compound; functional; remark; log₁₀ of the forward rate constant kf (s⁻¹) at 200 °C; log₁₀ of the forward rate constant kf (s⁻¹) at 300 °C; log₁₀ of the forward rate constant kf (s⁻¹) at 400 °C; log10 of the reverse rate coefficient in s⁻¹ per surface site at 300 °C, for unit coverages of the reacting species
elementary step CCCCC* → CCCC* + C* on CoSi2(111) with Si termination; harmonic transition-state theory on optB88-vdW//rev-vdW-DF2; "the same calculation in rev-vdW-DF2 missed its lab check on barriers; the surface itself rearranges; the barrier may be far too high, as the path may not begin at the reactant's lowest pose"; -2.9; -0.1; 1.9; 9.5